Calculated properties

We ran r2SCAN+rVV10 on Rb3TlPu3Se8 [R-3m] and found that its electronic density of states N(E_F) with SO coupling is 0.84 per eV per atom. When Ag3Zn2Ga6 [R-3m] is calculated with r²SCAN, the width of the hyperbolic region is 0.00 eV and the mean ε2 over 800–2500 nm (interband only, no Drude term) is 71.